Computed values

Formula	Space group	System	Functional	Remark	Result
a 2-atom Re cluster on Si(100)-(2×1), with one H on each dimer atom	-	lowest form found, including any reaction with the surface	HSE06+D3(BJ)//r²SCAN+rVV10	the same calculation in r2SCAN+rVV10 missed its lab check; an atom lies within the surface; includes the cost of raising sunken adatoms to the surface; it reacts with the surface, and a lower structure may well be missing	binding energy per atom relative to isolated adatoms (positive = bound) 0.27 eV
In-Ga-Zn oxide (amorphous, 3:1:1 metal atomic ratio)	-	O atom (neighbours Ga at 1.87 Å (which has 4 O), In at 2.18 Å (5 O), In at 2.26 Å (3 O), In at 2.34 Å (6 O); 2.45 Å from the defect) at an O vacancy (charge 0; the missing O was bonded to 2 In and 1 Ga; nearest metals In at 1.4 Å, Ga at 1.8 Å, In at 2.9 Å, In at 3.3 Å and Zn at 3.5 Å), broadened by 1 eV, energy scale aligned to the experimental peak of ZnO	LAK with a full core hole on r²SCAN geometries	such values missed their lab check; a learned potential made the glass; includes a lasting rearrangement of the glass	energy of the 5th of 5 peaks in the oxygen K-edge X-ray absorption spectrum 546.4 eV
gas-phase ion-pair formation e⁻ + ScH(NMe2)2 → ScH(NMe2)⁻ + NMe2⁺ (rearranged) + e⁻	-	-	PBE0-D3(BJ)//ωB97X-D3(BJ)	not checked against measurements	thermodynamic threshold energy at 0 K 9.00 eV
solid Hf(C9H20N3)2Cl2 (C9H20N3 has SMILES CCN=C([N-]C(C)(C)C)N(C)C)	-	molecular crystal, space group P21/c, 4 formula units per primitive cell, hypothetical packing copied from the Zr analogue, an ordered model of a disordered crystal	rev-vdW-DF2	-	mass density 1.628 g/cm^3; cell edge length parallel to the unique axis 12.038 Å
Al(CH3)2Cl adsorbed on Al-terminated θ-CuAl2(001) precovered with 6.8 I per nm²	-	1.46 nm² cell	RPBE//rev-vdW-DF2	the same calculation in rev-vdW-DF2 missed its lab check on clean surfaces	surface binding energy of the adsorbate, Eb (negative if bound) 0.08 eV
clean MgO(100) surface	-	surface Mg atom (bonded to 4 O, and to F of the adsorbate; level with the adsorbate-free surface's top heavy atom; one of 3 alike) beside reacted XeF2 (split into Xe (with no bond to the surface) and 2 × F (on Mg)), areal coverage of 0.71 per square nanometer	r²SCAN on r²SCAN+rVV10 geometries	other products may be lower	ground-state QTAIM charge of Mg 1.68 e; Q_Bader of Mg (final state, incl. core-hole charge) 2.26 e; spread of the Mg 2p3/2 initial-state shifts across like atoms (highest minus lowest) 0.31 eV
clean Ge(001)-(2×1)	-	reaction Si3H8(g) → SiH(SiH3)2* + H* (dissociative adsorption; SiH(SiH3)2 goes to the Sn atom and H to the Ge atom) at neighbouring atoms of two dimers in one row (bare Ge and bare Sn), 2.56 nm² simulation cell	RPBE//r²SCAN+rVV10	not checked against measurements	ΔE_ads before reaction (negative if bound) 0.51 eV
reaction Si2H6* → 2 SiH3* on Ru/Si-terminated CsCl-type RuSi(110) precovered with 14.4 Si per nm²	-	periodic surface cell of 0.97 square nanometres	harmonic transition-state theory on optB88-vdW//rev-vdW-DF2	the same calculation in rev-vdW-DF2 missed its lab check on clean surfaces' barriers; the surface itself rearranges	log10(k1/s⁻¹), forward step, T = 200 °C -1.1; log10(k1/s⁻¹), forward step, T = 300 °C 1.2; log10(k1/s⁻¹), forward step, T = 400 °C 2.8; log₁₀(k_−1/s⁻¹), reverse step, per site with θ = 1 for each reacting adsorbate, T = 300 °C -5.0; log10 of the fraction of gas-phase collisions with the surface that lead to reaction at 300 °C -10.2
α-aluminium oxide	R-3c	Re-for-Al substitution (ReAl), spin-polarized, total moment 1 μB at charge state -1 and 0 μB at charge state -2	HISS	this method missed its lab check	double acceptor level (−/2−) above Ev 7.95 eV; double acceptor level (−/2−) below Ec 1.49 eV
Lu_Mo in free-standing monolayer 2H-MoS2	-	-	r²SCAN+rVV10+SOC	such values missed their lab check	donor level (+/0) above Ev -0.19 eV; donor level (+/0) below Ec 1.92 eV; absolute (+1/0) transition level (vacuum level = 0) -6.32 eV; acceptor level (0/−) above Ev 0.73 eV; acceptor level (0/−) below Ec 1.00 eV; absolute (0/-1) transition level (vacuum level = 0) -5.39 eV
amorphous oxide of In and Ga in the atomic ratio 3:1	-	Ga atom (bonded to 5 O; to 6 O without the defect; 3.49 Å from the defect) at interstitial H (charge -1; as a hydroxyl; nearest metals In at 2.4 Å, In at 2.6 Å, In at 2.8 Å, In at 2.8 Å and In at 3.5 Å)	HSE06 on r²SCAN geometries	such values missed their lab check; a learned potential made the glass; it may ionize in a larger cell; metals trap two of the electrons, and in HSE06 such forms are almost never as stable as charge +1; includes a lasting rearrangement of the glass	⁷¹Ga quadrupole coupling constant (C_Q) -22.0 MHz
a shorted capacitor of wurtzite Ga0.67Sc0.33N (0001) between Rh-ended RhAl(001) electrodes	-	8 cation planes thick, ordered alloy with zigzag chains of the rarer cation, CsCl-type RhAl strained to fit the film, abrupt single-domain model	r²SCAN+rVV10	this method missed its lab check; includes any change in the interface's bonding	n-type SBH difference between polarization states (away from minus toward the electrode) 0.50 eV; effective interfacial screening length 0.020 Å